* Ca2BiAlO6 (P21/c): r2SCAN meta-GGA number of electrons in occupied 6s states per Bi atom 0.9, Bi 6s-band center vs. VBM (occupied states) -8.70 eV, number of electrons in occupied 6p states per Bi atom 1.2, Bi 6p-band center vs. VBM (occupied states) -3.98 eV, number of electrons in occupied 3p states per Al atom 0.7, Al 3p-band center vs. VBM (occupied states) -3.26 eV
* La$_{6}$CO$_{2}$N$_{2}$ (C2/m, No. 12): r2SCAN meta-GGA number of electrons in occupied 2p states per O atom 4.8, band center ε_2p − E$_{F}$ of occupied O states -4.74 eV, number of electrons in occupied 2p states per N atom 3.9, band center ε_2p − E$_{F}$ of occupied N states -2.92 eV
* Fr$_{2}$InGaCl$_{6}$ (Fm-3m, No. 225): r2SCAN+rVV10 number of electrons in occupied 3p states per Cl atom 5.5, Cl 3p-band center vs. VBM (occupied states) -2.80 eV
* La4Cu2In5 (P2/m): r2SCAN meta-GGA number of electrons in occupied 5d states per La atom 2.2, band center ε_5d − E$_{F}$ of occupied La states -1.92 eV, number of electrons in occupied 4f states per La atom 0.2, band center ε_4f − E$_{F}$ of occupied La states -1.24 eV, number of electrons in occupied 3d states per Cu atom 9.7, band center ε_3d − E$_{F}$ of occupied Cu states -3.20 eV
* CuAlCOCl$_{4}$ (P-1, No. 2): r2SCAN+rVV10 number of electrons in occupied 3d states per Cu atom 9.7, Cu 3d-band center vs. VBM (occupied states) -0.83 eV, number of electrons in occupied 3p states per Al atom 0.8, Al 3p-band center vs. VBM (occupied states) -3.78 eV, number of electrons in occupied 2p states per C atom 2.1, C 2p-band center vs. VBM (occupied states) -5.88 eV
* BaGdAuSe$_{3}$ (Cmcm, No. 63): r2SCAN+rVV10 number of electrons in occupied 5p states per Ba atom 6.0, Ba 5p-band center vs. VBM (occupied states) -13.05 eV, number of electrons in occupied 5d states per Gd atom 1.9, number of electrons in occupied 4f states per Gd atom 7.1, Gd 4f-band center vs. VBM (occupied states) -5.06 eV, number of electrons in occupied 5d states per Au atom 9.6
* LaPdAl (Pbcm, No. 57): r2SCAN meta-GGA number of electrons in occupied 3p states per Al atom 2.1, band center ε_3p − E$_{F}$ of occupied Al states -2.60 eV
* LaPoF (P63/mmc): r2SCAN meta-GGA number of electrons in occupied 2p states per F atom 5.5, F 2p-band center vs. VBM (occupied states) -6.13 eV
* Y$_{2}$Ir$_{3}$Ge (P6$_{3}$/mmc, No. 194): r2SCAN meta-GGA number of electrons in occupied 4p states per Ge atom 2.8, band center ε_4p − E$_{F}$ of occupied Ge states -4.25 eV
* Rb$_{2}$KPuF$_{6}$ (C2/m, No. 12): r2SCAN+U number of electrons in occupied 5f states per Pu atom 5.2, Pu 5f-band center vs. VBM (occupied states) -0.47 eV, number of electrons in occupied 2p states per F atom 5.6, F 2p-band center vs. VBM (occupied states) -5.11 eV
* Y$_{2}$MnFeCl$_{2}$ (P3m1, No. 156): r2SCAN+rVV10 number of electrons in occupied 3p states per Cl atom 5.4, band center ε_3p − E$_{F}$ of occupied Cl states -5.45 eV
* In$_{2}$Nb$_{6}$VCl$_{18}$ (R-3, No. 148): r2SCAN+U number of electrons in occupied 5s states per In atom 2.0, In 5s-band center vs. VBM (occupied states) -3.66 eV, number of electrons in occupied 5p states per In atom 0.6, number of electrons in occupied 4d states per Nb atom 3.7, Nb 4d-band center vs. VBM (occupied states) -3.27 eV, number of electrons in occupied 3d states per V atom 3.5
* Ba$_{2}$Sr$_{2}$Fe$_{4}$O$_{11}$ (Cmmm, No. 65): r2SCAN+U number of electrons in occupied 5p states per Ba atom 5.9, band center ε_5p − E$_{F}$ of occupied Ba states -10.95 eV, number of electrons in occupied 3d states per Fe atom 5.7, band center ε_3d − E$_{F}$ of occupied Fe states -6.09 eV, number of electrons in occupied 2p states per O atom 5.2, band center ε_2p − E$_{F}$ of occupied O states -2.67 eV
* Tb6FeSb2 (P-62m): r2SCAN+rVV10 number of electrons in occupied 5p states per Sb atom 3.8, band center ε_5p − E$_{F}$ of occupied Sb states -3.06 eV
* Rb$_{4}$CuCd$_{3}$F$_{12}$ (I4/mmm, No. 139): r2SCAN+U number of electrons in occupied 4p states per Rb atom 6.0, Rb 4p-band center vs. VBM (occupied states) -8.81 eV, number of electrons in occupied 3d states per Cu atom 9.1, Cu 3d-band center vs. VBM (occupied states) -3.25 eV, number of electrons in occupied 4d states per Cd atom 9.9, Cd 4d-band center vs. VBM (occupied states) -6.11 eV
* MgCuAg$_{14}$ (Amm2, No. 38): r2SCAN meta-GGA number of electrons in occupied 3d states per Cu atom 9.9, band center ε_3d − E$_{F}$ of occupied Cu states -2.49 eV, number of electrons in occupied 4d states per Ag atom 9.9, band center ε_4d − E$_{F}$ of occupied Ag states -4.87 eV
* Ba$_{2}$Pt$_{4}$In$_{3}$Ge (P-4m2, No. 115): r2SCAN meta-GGA number of electrons in occupied 5p states per In atom 2.1, band center ε_5p − E$_{F}$ of occupied In states -3.06 eV, number of electrons in occupied 4s states per Ge atom 1.6, band center ε_4s − E$_{F}$ of occupied Ge states -8.31 eV, number of electrons in occupied 4p states per Ge atom 2.9, band center ε_4p − E$_{F}$ of occupied Ge states -2.88 eV
* Ge$_{2}$ON$_{2}$ (Imm2, No. 44): r2SCAN meta-GGA number of electrons in occupied 2p states per N atom 4.4, N 2p-band center vs. VBM (occupied states) -2.89 eV
* LiGd$_{2}$IrO$_{6}$ (P2$_{1}$/c, No. 14): r2SCAN meta-GGA number of electrons in occupied 5d states per Gd atom 1.2, band center ε_5d − E$_{F}$ of occupied Gd states -4.20 eV, number of electrons in occupied 4f states per Gd atom 7.1, band center ε_4f − E$_{F}$ of occupied Gd states -3.75 eV, number of electrons in occupied 5d states per Ir atom 6.4, band center ε_5d − E$_{F}$ of occupied Ir states -4.71 eV
* MoCrMn (Imma, No. 74): r2SCAN meta-GGA number of electrons in occupied 4d states per Mo atom 5.3, band center ε_4d − E$_{F}$ of occupied Mo states -2.44 eV, number of electrons in occupied 3d states per Cr atom 5.2, band center ε_3d − E$_{F}$ of occupied Cr states -2.33 eV, number of electrons in occupied 3d states per Mn atom 5.8, band center ε_3d − E$_{F}$ of occupied Mn states -2.56 eV
* C$_{4}$H$_{12}$F$_{10}$N$_{2}$Th$_{2}$ (P2$_{1}$/c, No. 14): r2SCAN+rVV10 number of electrons in occupied 5f states per Th atom 0.5, Th 5f-band center vs. VBM (occupied states) -1.60 eV, number of electrons in occupied 2p states per C atom 3.0, C 2p-band center vs. VBM (occupied states) -3.49 eV, number of electrons in occupied 2p states per F atom 5.5, F 2p-band center vs. VBM (occupied states) -1.37 eV
* KAg2IrF8 (P2/m): r2SCAN meta-GGA number of electrons in occupied 2p states per F atom 5.6, band center ε_2p − E$_{F}$ of occupied F states -4.35 eV
* KCuMnS$_{3}$ (P2$_{1}$/m, No. 11): r2SCAN meta-GGA number of electrons in occupied 3p states per S atom 4.8, band center ε_3p − E$_{F}$ of occupied S states -3.57 eV
* Ni3Te2Se4 (C2/m): r2SCAN meta-GGA number of electrons in occupied 4p states per Se atom 4.4, band center ε_4p − E$_{F}$ of occupied Se states -4.01 eV
* PaTcIn (C2/m): r2SCAN meta-GGA number of electrons in occupied 6d states per Pa atom 3.0, band center ε_6d − E$_{F}$ of occupied Pa states -2.64 eV, number of electrons in occupied 5f states per Pa atom 1.7, band center ε_5f − E$_{F}$ of occupied Pa states -1.58 eV, number of electrons in occupied 4d states per Tc atom 6.1, band center ε_4d − E$_{F}$ of occupied Tc states -2.40 eV
* CaCu$_{2}$Al$_{10}$ (Fmmm, No. 69): r2SCAN meta-GGA number of electrons in occupied 3d states per Cu atom 9.7, band center ε_3d − E$_{F}$ of occupied Cu states -4.20 eV, number of electrons in occupied 3p states per Al atom 2.3, band center ε_3p − E$_{F}$ of occupied Al states -4.20 eV
* CuAgZn4 (P4/mmm): r2SCAN meta-GGA number of electrons in occupied 3d states per Cu atom 9.8, band center ε_3d − E$_{F}$ of occupied Cu states -3.63 eV, number of electrons in occupied 4d states per Ag atom 9.9, band center ε_4d − E$_{F}$ of occupied Ag states -5.52 eV, number of electrons in occupied 3d states per Zn atom 10, band center ε_3d − E$_{F}$ of occupied Zn states -8.00 eV
* Cs2VI5 (Fmm2): r2SCAN+U+rVV10 number of electrons in occupied 5p states per Cs atom 6.0, Cs 5p-band center vs. VBM (occupied states) -7.65 eV, number of electrons in occupied 3d states per V atom 3.6, V 3d-band center vs. VBM (occupied states) -1.59 eV, number of electrons in occupied 5p states per I atom 5.5, I 5p-band center vs. VBM (occupied states) -1.62 eV
* rock-salt LuSe (Fm-3m): r2SCAN meta-GGA number of electrons in occupied 5d states per Lu atom 2.3, number of electrons in occupied 4f states per Lu atom 14, band center ε_4f − E$_{F}$ of occupied Lu states -6.52 eV, number of electrons in occupied 4p states per Se atom 4.5, band center ε_4p − E$_{F}$ of occupied Se states -5.81 eV
* La(SeO$_{3}$)F (P2$_{1}$/c, No. 14): r2SCAN meta-GGA number of electrons in occupied 5d states per La atom 1.0, La 5d-band center vs. VBM (occupied states) -3.23 eV, number of electrons in occupied 4f states per La atom 0.2, La 4f-band center vs. VBM (occupied states) -2.27 eV, number of electrons in occupied 4p states per Se atom 2.1, Se 4p-band center vs. VBM (occupied states) -4.50 eV
* Ni$_{2}$Zr$_{3}$B$_{2}$N$_{3}$ (I4/mmm, No. 139): r2SCAN meta-GGA number of electrons in occupied 3d states per Ni atom 8.7, band center ε_3d − E$_{F}$ of occupied Ni states -2.84 eV, number of electrons in occupied 4d states per Zr atom 2.5, band center ε_4d − E$_{F}$ of occupied Zr states -4.08 eV, number of electrons in occupied 2p states per B atom 2.4, band center ε_2p − E$_{F}$ of occupied B states -5.06 eV
* ScCoGe$_{3}$ (Cmmm, No. 65): r2SCAN meta-GGA number of electrons in occupied 4p states per Ge atom 2.9, band center ε_4p − E$_{F}$ of occupied Ge states -3.75 eV